Relaxed structures from a DFT study of one Ta atom on free-standing monolayer 1H-MoS2 with one S vacancy in the upper face, at 4% biaxial tension

They can include metastable forms and reference structures, such as a clean host or a free molecule. Learned potentials proposed many of the starting structures, and made any amorphous part.

A slab (Mo27S53Ta, net moment 3 μB), relaxed in r2SCAN+rVV10:
81
Lattice="14.8468 8.5718 0 -14.8468 8.5718 0 0 0 17" pbc="T T F"
S -1.663 3.107 6.879
S 1.861 14.14 6.881
S -1.737 14.171 6.949
S -4.978 2.881 7.026
S -9.844 5.698 7.047
S -6.601 5.734 7.048
S -3.329 5.827 7.009
S 0.021 5.761 7.047
S 1.674 8.55 7.048
S 11.414 8.54 6.951
S -1.657 8.591 7.045
S 3.388 11.338 7.01
S 0.014 11.38 7.026
S 6.618 11.402 7.046
S 1.649 2.853 7.055
S 3.316 5.695 7.073
S 6.607 5.695 7.082
S 4.98 8.525 7.063
S -11.547 8.563 7.055
S -8.252 8.584 7.073
S -4.969 8.611 7.063
S 8.236 8.565 7.063
S -9.905 11.418 7.091
S -6.606 11.434 7.082
S -3.306 11.409 7.062
S -4.967 14.268 7.061
S -0.079 17.091 7.292
Mo -1.922 1.228 8.324
Mo 0.102 14.853 8.326
Mo -0.011 3.846 8.536
Mo -3.333 3.93 8.497
Mo 1.742 12.281 8.497
Mo -3.304 15.224 8.545
Mo 3.329 15.2 8.536
Mo -6.602 3.82 8.559
Mo 3.285 3.802 8.593
Mo 4.962 6.643 8.598
Mo -8.233 6.669 8.577
Mo -4.961 6.708 8.567
Mo -1.658 6.702 8.556
Mo 1.667 6.669 8.577
Mo 8.259 6.662 8.592
Mo -13.164 9.537 8.6
Mo -9.907 9.504 8.593
Mo -6.608 9.535 8.598
Mo -3.303 9.53 8.585
Mo 0.015 9.504 8.559
Mo 3.336 9.483 8.567
Mo 6.61 9.508 8.585
Mo 9.885 9.538 8.558
Mo -1.639 12.349 8.557
Mo 4.981 12.346 8.557
Mo -8.249 12.374 8.606
Mo -4.942 12.38 8.592
Ta -0.555 16.817 9.767
S -4.936 2.9 10.046
S -1.712 2.94 9.993
S 0.05 11.406 10.046
S 1.693 14.18 9.994
S 1.59 2.837 10.113
S -6.593 5.719 10.088
S -0.006 5.729 10.071
S 3.295 5.702 10.113
S 6.612 5.706 10.12
S -3.313 5.767 10.072
S -11.59 8.52 10.113
S 4.967 8.548 10.107
S -8.256 8.562 10.113
S -4.955 8.587 10.107
S -1.639 8.579 10.09
S 1.664 8.564 10.088
S 8.269 8.579 10.101
S 11.66 8.582 10.061
S -9.913 11.413 10.113
S -6.593 11.433 10.121
S -3.278 11.43 10.1
S 3.344 11.381 10.073
S 6.617 11.423 10.09
S -4.921 14.294 10.096
S 4.963 14.263 10.071
S -1.58 14.359 10.063

A slab (Mo27S53Ta, net moment 1 μB), relaxed in r2SCAN+rVV10:
81
Lattice="14.8468 8.5718 0 -14.8468 8.5718 0 0 0 17" pbc="T T F"
S 2.43 2.685 6.588
Ta 0.224 2.251 6.835
S -2.035 3.014 7.121
S -11.229 8.387 7.091
S 3.332 5.754 7.208
S 11.386 8.557 7.242
S -1.716 14.243 7.231
S 1.723 14.194 7.189
S -0.096 5.748 7.264
S 6.629 5.717 7.312
S 9.875 5.708 7.327
S -8.123 8.541 7.316
S 14.744 8.545 7.286
S -1.683 8.598 7.322
S 1.631 8.575 7.278
S 4.945 8.571 7.302
S 8.192 8.566 7.329
S -9.658 11.413 7.256
S -6.534 11.428 7.344
S -3.308 11.425 7.327
S -0.01 11.412 7.288
S 3.311 11.391 7.291
S 6.569 11.404 7.34
S 9.746 11.446 7.345
S 5.027 14.212 7.3
S -6.604 5.714 7.359
S -3.388 5.806 7.351
S -4.941 8.592 7.363
Mo -12.889 9.428 8.344
Mo 3.413 3.789 8.614
Mo 0.054 15.131 8.62
Mo -1.893 1.107 8.651
Mo 1.631 6.638 8.744
Mo 3.353 15.196 8.735
Mo -3.461 3.872 8.836
Mo -0.336 3.876 8.777
Mo -1.688 6.713 8.848
Mo 4.941 6.656 8.793
Mo 8.234 6.672 8.849
Mo 11.526 6.687 8.804
Mo -9.8 9.484 8.762
Mo -0.01 9.523 8.815
Mo 3.283 9.502 8.812
Mo 9.821 9.52 8.844
Mo 4.933 12.344 8.841
Mo -8.18 12.387 8.842
Mo -1.65 12.388 8.804
Mo 1.663 12.361 8.783
Mo -8.232 6.655 8.856
Mo -4.985 6.704 8.894
Mo -6.561 9.538 8.879
Mo -3.294 9.548 8.869
Mo 6.562 9.506 8.857
Mo -4.927 12.392 8.863
Mo 8.172 12.382 8.882
S 1.577 2.76 9.871
S 3.273 5.619 10.23
S -11.573 8.574 10.185
S 1.64 14.331 10.242
S -1.812 2.841 10.316
S 0.006 5.75 10.331
S 1.64 8.519 10.301
S 4.902 8.531 10.346
S 11.552 8.586 10.307
S -9.914 11.418 10.258
S 0.01 11.441 10.318
S 3.262 11.403 10.338
S 4.922 14.274 10.333
S -1.577 14.36 10.252
S -6.634 5.72 10.408
S 6.575 5.722 10.353
S 9.914 5.741 10.357
S -3.338 5.751 10.389
S -8.241 8.574 10.364
S -4.936 8.606 10.412
S -1.638 8.6 10.373
S 8.21 8.56 10.382
S -6.569 11.449 10.396
S 6.537 11.402 10.392
S 9.811 11.429 10.385
S -3.262 11.466 10.374

A slab (Mo27S53Ta, net moment 3 μB), relaxed in r2SCAN+rVV10:
81
Lattice="14.8468 8.5718 0 -14.8468 8.5718 0 0 0 17" pbc="T T F"
S 1.699 2.992 6.948
S -11.322 8.462 6.88
S 11.316 8.458 6.878
S -1.696 2.988 6.951
S -6.573 5.711 7.047
S 6.571 5.711 7.046
S -8.132 8.541 7.011
S 8.128 8.541 7.01
S -9.856 11.442 7.026
S -6.575 11.419 7.049
S 6.573 11.421 7.049
S 9.855 11.442 7.026
S -4.988 14.244 7.047
S 4.983 14.247 7.048
S -3.307 5.728 7.064
S 0 5.74 7.062
S 3.306 5.731 7.063
S -4.9 8.567 7.065
S -1.636 8.574 7.083
S 1.635 8.576 7.082
S 4.898 8.57 7.064
S -3.282 11.424 7.073
S -0.001 11.441 7.091
S 3.28 11.426 7.073
S -1.655 14.289 7.053
S 1.651 14.29 7.053
S -0.001 0.094 7.29
Mo -12.82 9.629 8.324
Mo 12.815 9.621 8.322
Mo 0.004 3.821 8.545
Mo -11.507 6.661 8.536
Mo 11.502 6.658 8.535
Mo -9.772 9.493 8.498
Mo 9.769 9.493 8.497
Mo -3.325 3.813 8.558
Mo 3.325 3.816 8.558
Mo -8.209 6.657 8.558
Mo -4.936 6.665 8.587
Mo -1.648 6.66 8.593
Mo 1.647 6.662 8.593
Mo 4.935 6.667 8.586
Mo 8.206 6.657 8.557
Mo -6.552 9.512 8.569
Mo -3.28 9.525 8.599
Mo -0.001 9.529 8.607
Mo 3.277 9.527 8.599
Mo 6.549 9.514 8.568
Mo -8.231 12.379 8.56
Mo -4.95 12.365 8.578
Mo -1.658 12.398 8.592
Mo 1.655 12.399 8.593
Mo 4.947 12.367 8.578
Mo 8.23 12.379 8.56
Mo -0.002 15.203 8.598
Ta -0.002 0.643 9.764
S -11.443 8.587 9.993
S 11.437 8.583 9.992
S -9.861 11.397 10.046
S 9.861 11.396 10.046
S -1.608 2.752 10.06
S 1.615 2.76 10.062
S -9.879 5.715 10.071
S -6.592 5.701 10.091
S -3.302 5.692 10.101
S 0 5.687 10.096
S 3.302 5.695 10.101
S 6.59 5.702 10.091
S 9.875 5.712 10.071
S -8.192 8.557 10.074
S -4.927 8.568 10.108
S -1.643 8.564 10.121
S 1.641 8.565 10.122
S 4.925 8.57 10.108
S 8.189 8.557 10.073
S -6.592 11.42 10.089
S -3.298 11.439 10.113
S 3.296 11.441 10.114
S 6.589 11.422 10.089
S -0.001 11.451 10.112
S -1.669 14.348 10.111
S 1.664 14.35 10.112

A slab (Mo27S53Ta, net moment 3 μB), relaxed in r2SCAN+rVV10:
81
Lattice="14.8468 8.5718 0 -14.8468 8.5718 0 0 0 17" pbc="T T F"
S 2.007 2.635 6.84
S -11.257 8.398 6.919
S 11.388 8.472 6.948
S -1.923 2.756 6.95
S 3.264 5.674 7.041
S 6.562 5.655 7.047
S 9.848 5.685 7.032
S -0.08 6.03 6.989
S -8.101 8.502 7.034
S 4.901 8.531 7.048
S 8.142 8.481 7.032
S 1.651 8.669 7.045
S -1.631 8.904 6.967
S 9.689 11.284 6.978
S -9.771 11.356 7.038
S -6.552 11.393 7.043
S 6.559 11.365 7.046
S -3.29 11.532 7.045
S 3.303 11.45 7.039
S 0.034 11.572 7.038
S 5.057 14.206 7.031
S -1.611 14.345 7.017
S 1.681 14.326 7.014
S -6.519 5.672 7.053
S -3.178 5.672 7.081
S -4.876 8.561 7.052
S 0.042 0.113 7.161
Ta 0.191 2.483 8.346
Mo 3.422 3.722 8.529
Mo -1.352 4.674 8.508
Mo -11.423 6.597 8.534
Mo 11.504 6.647 8.536
Mo 1.654 6.753 8.54
Mo -12.762 9.288 8.479
Mo -9.738 9.42 8.549
Mo 12.917 9.361 8.501
Mo 0.034 15.287 8.524
Mo -3.636 3.57 8.552
Mo -8.153 6.607 8.563
Mo 4.906 6.614 8.56
Mo 8.192 6.611 8.562
Mo -4.884 6.653 8.566
Mo -1.604 7.173 8.551
Mo 9.767 9.419 8.557
Mo -6.51 9.493 8.569
Mo 6.542 9.46 8.567
Mo 3.291 9.559 8.564
Mo -3.276 9.65 8.57
Mo 0.011 9.709 8.564
Mo -8.197 12.321 8.567
Mo 4.963 12.339 8.565
Mo 8.201 12.312 8.571
Mo -4.953 12.396 8.567
Mo -1.624 12.481 8.567
Mo 1.682 12.455 8.562
S -1.758 2.704 10.016
S -3.159 5.649 10.016
S 3.243 5.65 10.047
S 1.827 2.556 10.06
S -6.521 5.676 10.085
S 6.558 5.657 10.082
S 9.868 5.701 10.079
S -0.077 5.99 10.067
S -11.311 8.404 10.11
S -8.121 8.507 10.088
S 4.896 8.525 10.082
S 8.152 8.482 10.093
S 11.431 8.465 10.105
S -4.876 8.556 10.087
S 1.648 8.648 10.067
S -9.813 11.349 10.069
S -6.555 11.395 10.094
S 6.556 11.365 10.092
S -3.289 11.539 10.092
S 3.3 11.454 10.089
S 0.037 11.574 10.096
S 5.034 14.221 10.08
S -1.61 14.406 10.059
S 1.674 14.382 10.051
S -1.625 8.886 10.16
S 9.719 11.276 10.15

A slab (Mo27S53Ta, net moment 3 μB), relaxed in r2SCAN+rVV10:
81
Lattice="14.8468 8.5718 0 -14.8468 8.5718 0 0 0 17" pbc="T T F"
S -2.135 2.54 6.527
S 2.007 2.754 6.665
S 11.303 8.364 6.733
S 0.081 0.049 6.849
S -1.638 14.249 6.821
S -11.386 8.529 6.875
S 8.139 8.511 6.904
S -3.305 11.415 6.947
S 9.761 11.387 6.909
S 0.034 11.469 6.935
S 3.333 11.479 6.938
S -5.053 14.174 6.886
S 1.692 14.308 6.857
S -9.815 5.727 6.971
S -6.502 5.731 7.038
S 6.553 5.664 6.97
S 3.27 5.761 7.031
S -8.173 8.536 7.017
S -1.606 8.637 7.014
S 1.665 8.604 7.033
S 4.934 8.573 6.968
S -6.603 11.347 6.99
S -9.817 11.405 6.999
S 6.594 11.438 6.966
S -3.161 5.724 7.14
S -4.904 8.497 7.053
S -0.009 5.527 7.525
Ta -0.13 2.801 7.689
Mo 12.982 9.235 8.136
Mo -13.016 9.475 8.308
Mo -3.371 15.138 8.333
Mo 0.003 15.275 8.296
Mo -3.39 3.595 8.436
Mo 8.208 6.62 8.443
Mo -11.518 6.686 8.434
Mo 9.802 9.428 8.385
Mo -1.631 12.423 8.421
Mo 1.672 12.452 8.434
Mo 3.368 3.826 8.468
Mo -8.191 6.653 8.537
Mo 4.952 6.672 8.509
Mo -9.845 9.487 8.508
Mo 6.579 9.512 8.47
Mo -3.277 9.573 8.519
Mo 0.027 9.639 8.517
Mo 3.334 9.61 8.485
Mo -8.222 12.347 8.514
Mo -4.969 12.346 8.463
Mo 4.967 12.406 8.48
Mo 8.242 12.357 8.498
Mo -4.855 6.616 8.592
Mo -6.559 9.483 8.551
Mo 1.739 6.813 8.664
Mo -1.577 6.934 8.708
Mo -0.742 4.45 9.558
S -1.801 2.376 9.804
S 1.452 2.907 9.762
S 11.486 8.411 9.838
S -4.962 14.253 9.938
S -1.626 14.388 9.859
S 1.595 14.415 9.899
S -9.899 5.727 10
S 6.611 5.7 10.01
S -11.562 8.55 9.984
S 8.221 8.519 9.961
S 4.959 8.601 10.008
S 9.848 11.292 9.971
S -9.892 11.405 10.017
S -6.571 11.407 10.036
S 6.59 11.416 10.004
S -3.28 11.511 9.983
S 3.308 11.521 9.99
S 0.025 11.568 9.98
S -3.003 5.463 10.117
S -6.541 5.67 10.06
S 3.361 5.712 10.065
S -8.219 8.546 10.061
S -4.886 8.55 10.068
S -1.644 8.845 10.112
S 1.741 8.791 10.058
S 0.134 6.407 10.473

A slab (Mo27S53Ta, net moment 3 μB), relaxed in r2SCAN+rVV10:
81
Lattice="14.8468 8.5718 0 -14.8468 8.5718 0 0 0 17" pbc="T T F"
S 2.399 2.592 6.514
S -11.253 8.411 6.973
S -1.632 14.336 7.047
S 1.669 14.318 7.044
S -0.041 0.237 7.055
S 6.647 5.7 7.136
S 3.356 5.756 7.059
S -1.647 8.602 7.139
S 1.65 8.586 7.123
S 4.952 8.576 7.14
S 11.426 8.587 7.137
S -9.626 11.383 7.085
S -3.272 11.446 7.135
S 3.297 11.445 7.12
S 0.009 11.462 7.094
S -4.956 14.279 7.133
S -2.077 2.847 7.221
S -9.812 5.663 7.155
S -8.101 8.513 7.167
S -4.895 8.529 7.219
S 8.202 8.56 7.183
S -6.505 11.395 7.161
S 6.559 11.408 7.199
S 0.015 5.543 7.283
S -6.562 5.687 7.257
S -3.319 5.671 7.343
S 9.721 11.407 7.262
Ta 0.29 2.834 7.467
Mo -12.891 9.418 8.307
Mo 3.471 3.774 8.442
Mo 0.015 15.348 8.489
Mo -11.495 6.648 8.594
Mo 4.969 6.646 8.629
Mo 1.717 6.69 8.643
Mo 11.55 6.673 8.619
Mo -9.772 9.474 8.616
Mo 3.29 9.544 8.64
Mo 13.022 9.482 8.64
Mo 0.005 9.572 8.635
Mo -1.613 12.442 8.608
Mo 1.639 12.432 8.602
Mo -8.213 6.646 8.723
Mo 8.246 6.65 8.675
Mo -6.523 9.516 8.713
Mo 6.552 9.497 8.703
Mo 9.793 9.486 8.744
Mo -3.256 9.566 8.687
Mo -8.145 12.366 8.664
Mo -4.902 12.389 8.666
Mo 4.915 12.365 8.684
Mo -4.936 6.668 8.794
Mo -1.605 6.797 8.751
Mo 8.137 12.35 8.78
Mo -3.591 3.706 8.895
Mo -0.888 4.135 9.253
S 1.478 2.86 9.591
S 3.325 5.627 10.084
S -11.523 8.569 10.074
S 1.669 8.61 10.145
S -9.868 11.409 10.094
S 0.016 11.498 10.135
S -1.553 14.414 10.078
S 1.598 14.419 10.067
S 6.604 5.696 10.18
S 4.896 8.535 10.178
S 8.172 8.507 10.238
S 11.508 8.466 10.208
S -8.2 8.571 10.214
S -1.614 8.699 10.222
S -6.527 11.437 10.211
S -3.229 11.502 10.174
S 3.234 11.455 10.163
S -4.912 14.286 10.17
S 4.92 14.279 10.19
S -6.622 5.713 10.29
S -3.254 5.736 10.293
S -4.886 8.612 10.255
S 6.474 11.385 10.252
S 0.062 5.981 10.351
S 9.643 11.331 10.363
S -2.052 2.569 10.486

A slab (Mo27S53Ta, net moment 3 μB), relaxed in r2SCAN+rVV10:
81
Lattice="14.8468 8.5718 0 -14.8468 8.5718 0 0 0 17" pbc="T T F"
S -1.608 2.753 6.94
S 1.614 2.76 6.939
S -9.879 5.715 6.929
S -6.592 5.701 6.909
S -3.302 5.692 6.899
S 0 5.686 6.904
S 3.302 5.695 6.899
S 6.59 5.702 6.909
S 9.875 5.712 6.929
S -8.192 8.557 6.927
S -4.927 8.568 6.892
S -1.643 8.564 6.879
S 1.641 8.565 6.879
S 4.925 8.569 6.892
S 8.189 8.557 6.927
S -6.592 11.42 6.911
S -3.298 11.439 6.886
S 3.296 11.441 6.886
S 6.59 11.422 6.911
S -0.001 11.451 6.887
S -1.669 14.348 6.889
S 1.665 14.35 6.888
S -11.443 8.587 7.008
S 11.438 8.584 7.008
S -9.862 11.397 6.954
S 9.861 11.396 6.954
Ta -0.001 0.644 7.236
Mo -3.325 3.813 8.442
Mo 3.325 3.816 8.443
Mo -8.209 6.657 8.442
Mo -4.936 6.665 8.414
Mo -1.648 6.66 8.407
Mo 1.647 6.662 8.407
Mo 4.935 6.667 8.414
Mo 8.206 6.657 8.443
Mo -6.552 9.513 8.432
Mo -3.28 9.525 8.401
Mo -0.001 9.529 8.393
Mo 3.277 9.527 8.401
Mo 6.549 9.514 8.432
Mo -8.231 12.379 8.441
Mo -4.95 12.365 8.422
Mo -1.658 12.398 8.407
Mo 1.655 12.399 8.407
Mo 4.947 12.367 8.422
Mo 8.23 12.379 8.44
Mo -0.002 15.203 8.402
Mo 0.004 3.821 8.456
Mo -11.507 6.661 8.464
Mo 11.502 6.658 8.465
Mo -9.772 9.494 8.503
Mo 9.769 9.493 8.503
Mo -12.82 9.629 8.678
Mo 12.815 9.621 8.678
S -0.001 0.094 9.71
S -3.307 5.728 9.937
S 0 5.74 9.939
S 3.306 5.732 9.937
S -4.9 8.568 9.936
S -1.637 8.574 9.917
S 1.635 8.576 9.918
S 4.898 8.57 9.936
S -3.282 11.424 9.927
S -0.001 11.441 9.909
S 3.28 11.426 9.927
S -1.655 14.289 9.946
S 1.651 14.29 9.947
S -1.696 2.988 10.05
S -6.573 5.711 9.953
S 6.571 5.711 9.954
S -8.132 8.541 9.99
S 8.128 8.541 9.99
S -9.856 11.442 9.974
S -6.575 11.419 9.951
S 6.573 11.421 9.951
S 9.855 11.442 9.974
S -4.987 14.244 9.953
S 4.983 14.247 9.952
S 1.699 2.992 10.053
S -11.322 8.462 10.121
S 11.316 8.458 10.121

A slab (Mo27S53Ta, net moment 3 μB), relaxed in r2SCAN+rVV10:
81
Lattice="14.8468 8.5718 0 -14.8468 8.5718 0 0 0 17" pbc="T T F"
S 10.863 8.321 6.642
S -1.669 14.548 6.903
S 9.645 5.57 7.008
S -11.279 8.528 7.014
S -3.318 11.472 7.047
S 0.012 11.492 7.046
S 1.779 14.256 7.004
S -4.976 2.89 7.062
S -9.818 5.688 7.1
S -6.569 5.714 7.098
S -3.274 5.705 7.105
S 6.483 5.688 7.149
S 0.004 5.78 7.078
S 8.021 8.547 7.085
S -14.392 8.582 7.083
S -8.154 8.552 7.111
S -4.924 8.588 7.086
S -1.641 8.613 7.068
S 1.65 8.611 7.108
S -6.658 11.4 7.126
S 3.316 11.433 7.11
S 6.578 11.419 7.12
S 4.936 2.866 7.178
S 1.704 2.951 7.157
S 3.281 5.708 7.175
S 4.883 8.563 7.151
S -1.62 2.549 7.37
Mo 13.028 8.494 7.489
Mo 11.285 6.581 8.388
Mo 9.747 9.513 8.473
Mo -1.651 12.483 8.501
Mo 0.221 15.266 8.464
Mo -6.597 3.809 8.615
Mo 8.145 6.633 8.618
Mo -11.46 6.664 8.588
Mo -8.186 6.655 8.631
Mo -4.922 6.687 8.608
Mo -1.635 6.716 8.604
Mo 1.625 6.719 8.644
Mo -12.829 9.516 8.565
Mo -9.772 9.492 8.645
Mo -6.556 9.51 8.637
Mo -3.28 9.571 8.578
Mo -0.01 9.593 8.585
Mo -4.997 12.364 8.6
Mo 1.666 12.424 8.59
Mo 4.962 12.383 8.636
Mo -3.333 3.825 8.652
Mo 3.283 3.819 8.712
Mo 6.571 3.801 8.681
Mo -0.017 3.968 8.676
Mo 4.892 6.676 8.694
Mo 6.52 9.527 8.658
Mo 3.271 9.554 8.651
Ta -0.547 1.259 9.267
S 11.77 8.637 9.561
S -1.667 14.454 9.895
S -9.854 5.711 10.14
S -6.548 5.708 10.14
S 9.841 5.709 10.105
S -3.3 5.761 10.126
S -4.883 8.594 10.129
S -1.647 8.642 10.105
S 1.6 8.644 10.147
S 8.229 8.568 10.107
S 9.885 11.371 10.096
S -3.249 11.511 10.066
S -0.052 11.535 10.067
S 3.277 11.473 10.148
S 1.684 14.36 10.11
S 1.512 2.729 10.181
S 3.239 5.737 10.209
S 6.553 5.712 10.194
S -0.005 5.834 10.175
S -11.395 8.519 10.163
S -8.153 8.539 10.173
S 4.891 8.596 10.199
S -9.89 11.401 10.198
S -6.587 11.411 10.163
S 6.599 11.446 10.159
S -1.661 3.124 10.358

A slab (Mo27S53Ta, net moment 3 μB), relaxed in r2SCAN+rVV10:
81
Lattice="14.8468 8.5718 0 -14.8468 8.5718 0 0 0 17" pbc="T T F"
S -1.575 3.235 6.935
S -11.367 8.486 6.879
S 1.867 14.169 6.852
S -4.868 2.837 7.025
S 4.858 2.845 7.041
S -9.748 5.649 6.96
S 9.631 5.58 6.967
S -6.518 5.706 7.006
S 6.464 5.67 7.039
S -3.285 5.848 7.031
S 0.007 6.056 6.962
S 11.354 8.343 6.978
S -8.197 8.549 7.002
S 4.933 8.544 7.029
S 8.194 8.519 7.036
S -4.937 8.639 7.026
S -1.667 8.736 7.032
S 1.663 8.699 7.028
S -6.694 11.395 7.036
S 3.379 11.407 6.995
S 6.671 11.386 7.005
S -3.32 11.508 7.043
S -0.015 11.515 7.021
S -1.688 14.382 7.049
S 0.15 17.05 6.96
S 1.529 2.833 7.072
S 3.228 5.706 7.057
Mo 0.38 15.092 8.409
Ta -0.512 1.825 8.531
Mo -6.53 3.79 8.523
Mo -3.291 3.946 8.537
Mo -0.007 4.316 8.545
Mo 11.135 6.47 8.548
Mo -11.397 6.593 8.456
Mo -8.173 6.637 8.512
Mo -4.927 6.741 8.54
Mo 13.144 7.983 8.514
Mo -12.933 9.261 8.451
Mo -9.864 9.47 8.519
Mo -6.612 9.512 8.547
Mo 6.585 9.493 8.54
Mo 9.855 9.482 8.538
Mo 3.333 9.562 8.544
Mo 1.732 12.382 8.501
Mo 5.036 12.356 8.508
Mo -1.657 12.466 8.548
Mo 3.202 3.781 8.565
Mo 6.498 3.773 8.563
Mo 8.104 6.589 8.56
Mo 4.87 6.651 8.567
Mo 1.641 6.826 8.56
Mo -1.643 6.866 8.555
Mo -3.318 9.627 8.561
Mo 0.004 9.648 8.553
Mo -5.061 12.347 8.56
S 1.456 2.644 9.986
S -4.888 2.847 10.04
S -9.791 5.669 10.021
S -6.542 5.702 10.041
S 6.659 11.41 10.04
S 3.372 11.453 10.042
S 1.84 14.266 10.04
S -1.546 14.546 9.981
S 4.855 2.807 10.062
S -1.608 3.213 10.141
S 9.644 5.589 10.148
S 3.216 5.705 10.078
S 6.468 5.67 10.092
S -3.298 5.839 10.057
S 0.004 6.044 10.148
S -11.436 8.425 10.057
S 11.38 8.397 10.086
S -8.226 8.526 10.05
S 8.197 8.539 10.055
S -4.95 8.625 10.075
S 4.936 8.569 10.074
S -1.662 8.736 10.084
S 1.669 8.712 10.079
S -6.693 11.382 10.08
S -3.314 11.523 10.076
S 0.017 11.545 10.052

A slab (Mo27S53Ta, net moment 3 μB), relaxed in r2SCAN+rVV10:
81
Lattice="14.8468 8.5718 0 -14.8468 8.5718 0 0 0 17" pbc="T T F"
S -1.774 3.653 6.622
S 1.437 2.757 6.977
S 3.268 5.739 7.119
S 6.585 5.71 7.145
S -3.395 5.96 7.148
S 0.018 6.059 7.065
S -11.465 8.496 7.087
S -9.937 11.403 7.122
S 9.852 11.446 7.115
S 1.774 14.102 7.137
S -6.609 5.756 7.19
S -8.246 8.568 7.186
S -4.98 8.649 7.216
S 4.96 8.571 7.167
S 8.28 8.575 7.175
S -1.676 8.711 7.211
S 1.668 8.672 7.2
S -6.631 11.425 7.18
S -3.309 11.45 7.235
S 0.007 11.441 7.249
S 3.358 11.393 7.203
S 6.61 11.425 7.179
S -1.671 14.178 7.216
S -4.978 14.26 7.16
S 4.99 14.254 7.187
S 0.21 16.773 7.153
S 11.833 8.699 7.432
Ta -0.89 1.691 7.556
Mo -0.037 4.145 8.446
Mo -3.349 3.96 8.506
Mo -13.112 9.342 8.548
Mo 3.213 3.783 8.564
Mo -6.587 3.827 8.679
Mo 6.544 3.804 8.659
Mo -8.248 6.672 8.714
Mo 4.933 6.652 8.653
Mo 8.239 6.653 8.677
Mo -4.993 6.753 8.724
Mo -1.662 6.805 8.678
Mo 1.653 6.756 8.67
Mo -9.924 9.502 8.668
Mo -6.638 9.549 8.723
Mo 3.344 9.524 8.722
Mo 6.611 9.511 8.688
Mo 9.888 9.567 8.71
Mo 1.727 12.311 8.743
Mo -4.999 12.385 8.715
Mo 4.988 12.36 8.718
Mo 0.138 14.979 8.682
Mo -3.39 15.163 8.74
Mo 3.327 15.189 8.683
Mo -3.336 9.58 8.756
Mo 0.006 9.568 8.752
Mo -1.659 12.368 8.775
Mo 13.502 8.457 9.264
S -1.585 2.713 9.655
S 1.493 2.824 9.957
S -4.879 2.915 10.147
S 4.833 2.87 10.135
S 3.263 5.652 10.132
S -9.878 5.703 10.227
S -6.607 5.72 10.229
S -3.298 5.743 10.152
S 6.559 5.701 10.178
S 9.821 5.674 10.241
S -0.017 5.813 10.174
S -11.594 8.532 10.197
S 4.978 8.526 10.209
S -8.294 8.585 10.225
S 1.683 8.595 10.242
S 8.243 8.573 10.199
S 6.644 11.412 10.216
S -6.681 11.451 10.221
S -4.996 8.621 10.267
S -1.669 8.63 10.259
S 0.025 11.433 10.283
S 3.378 11.39 10.265
S -3.351 11.464 10.277
S 1.742 14.215 10.26
S -1.63 14.355 10.254
S 11.388 8.444 10.378

A slab (Mo27S53Ta, net moment 3 μB), relaxed in r2SCAN+rVV10:
81
Lattice="14.8468 8.5718 0 -14.8468 8.5718 0 0 0 17" pbc="T T F"
S -2.39 3.225 6.363
S 1.654 2.9 7.346
S -3.317 5.872 7.421
S -14.711 8.555 7.428
S -11.486 8.58 7.45
S 9.742 11.357 7.424
S -9.915 5.725 7.505
S -6.622 5.729 7.484
S 6.596 5.713 7.502
S 0.104 5.817 7.528
S 3.324 5.774 7.522
S 8.224 8.536 7.503
S -8.24 8.567 7.494
S -4.956 8.599 7.494
S -1.622 8.623 7.508
S 1.683 8.637 7.529
S 4.948 8.592 7.519
S -9.859 11.435 7.484
S -6.6 11.403 7.497
S -3.299 11.411 7.51
S 0.016 11.435 7.523
S 3.307 11.449 7.519
S 6.561 11.432 7.503
S -4.994 14.224 7.493
S -1.688 14.204 7.483
S 1.641 14.261 7.472
Ta -0.821 2.201 7.604
S 11.616 8.491 7.597
Mo -3.36 3.838 8.71
Mo 1.75 1.012 8.895
Mo 3.351 3.824 8.989
Mo 8.238 6.635 9.025
Mo -11.58 6.694 9.001
Mo -8.258 6.675 9.016
Mo -4.955 6.692 8.988
Mo -1.622 6.708 8.99
Mo 4.971 6.685 9.032
Mo -9.879 9.526 9.006
Mo -6.605 9.512 9.023
Mo -3.302 9.528 9.027
Mo 6.591 9.527 9.028
Mo 9.86 9.486 8.999
Mo 0.024 9.557 9.048
Mo -4.969 12.34 9.027
Mo -8.233 12.374 9.011
Mo -1.651 12.352 9.037
Mo 1.657 12.394 9.03
Mo 4.942 12.401 9.033
Mo 8.227 12.378 8.991
Mo -3.377 15.119 9.043
Mo -0.079 15.193 8.959
Mo 0.34 4.001 9.109
Mo 1.699 6.772 9.068
Mo 3.32 9.567 9.053
Mo 13.301 8.852 9.281
S -1.534 2.694 9.899
S -4.876 2.869 10.408
S -3.28 5.629 10.399
S -9.925 5.747 10.532
S -6.589 5.713 10.516
S 3.337 5.724 10.544
S 6.601 5.7 10.545
S -11.59 8.59 10.501
S -8.256 8.566 10.543
S -4.948 8.556 10.538
S -1.653 8.579 10.535
S 8.234 8.562 10.534
S -9.875 11.438 10.522
S -6.612 11.401 10.546
S 6.608 11.442 10.539
S -1.666 14.286 10.549
S 1.583 14.357 10.515
S 1.788 2.822 10.562
S 0.014 5.859 10.605
S 11.419 8.421 10.637
S 1.682 8.65 10.589
S 4.967 8.586 10.56
S -3.307 11.41 10.554
S 0.013 11.447 10.565
S 3.31 11.474 10.568
S -5.006 14.207 10.563
